Within AFQMC on cohesion (against r2SCAN+rVV10), RbNa2P (Pmmn) is found to have a ΔE_coh (AFQMC − DFT) of -0.08 eV per atom.
Within AFQMC on cohesion (against r2SCAN), Cs2Al2Sb2O7 (P-3m1) is found to have a ΔE_coh (AFQMC − DFT) of 0.02 eV per atom.
MgZnS₂ (#115) was studied in AFQMC on cohesion (against r2SCAN), where its ΔE_coh (AFQMC − DFT) equals -0.01 eV per atom.
Within AFQMC on cohesion (against r2SCAN), Na₂Sn(BO₃)₂ (#148) is found to have a ΔE_coh (AFQMC − DFT) of -0.02 eV per atom.
Within AFQMC on cohesion (against r2SCAN), CdAsP (#24) is found to have a ΔE_coh (AFQMC − DFT) of 0.01 eV per atom.
Within AFQMC on cohesion (against r2SCAN), ScAl₂CON (#166) is found to have a ΔE_coh (AFQMC − DFT) of -0.03 eV per atom.
Within AFQMC on cohesion (against r2SCAN), GaAl3N4 (Pm) is found to have a ΔE_coh (AFQMC − DFT) of 0.06 eV per atom.
stannite Cu2ZnSiS4 (I-42m) was studied in AFQMC on cohesion (against r2SCAN), where its ΔE_coh (AFQMC − DFT) equals 0.02 eV per atom.
Within AFQMC on cohesion (against r2SCAN+rVV10), Li₂BeI₄ (#82) is found to have a ΔE_coh (AFQMC − DFT) of -0.01 eV per atom.
Within AFQMC on cohesion (against r2SCAN), Al₄C₂SeS (#82) is found to have a ΔE_coh (AFQMC − DFT) of 0.03 eV per atom.
Within AFQMC on cohesion (against r2SCAN), BiAl(BO3)2 (C2) is found to have a ΔE_coh (AFQMC − DFT) of -0.05 eV per atom.
KLiZnS2 (I-4m2) was studied in AFQMC on cohesion (against r2SCAN), where its ΔE_coh (AFQMC − DFT) equals 0.03 eV per atom.